Computed values

Y₄CO₃ in No. 13 by r2SCAN → imaginary dielectric function ε_2 (interband only) at 3 eV 2.8, imaginary dielectric function ε_2 (interband only) at 5 eV 2.2
Sc4Au2ZnGa in R-3m by r2SCAN → imaginary dielectric function ε_2 (interband only) at 0.5 eV 25, imaginary dielectric function ε_2 (interband only) at 0.75 eV 9.6, imaginary dielectric function ε_2 (interband only) at 1 eV 10, imaginary dielectric function ε_2 (interband only) at 1.25 eV 11, imaginary dielectric function ε_2 (interband only) at 1.5 eV 9.5, imaginary dielectric function ε_2 (interband only) at 2 eV 12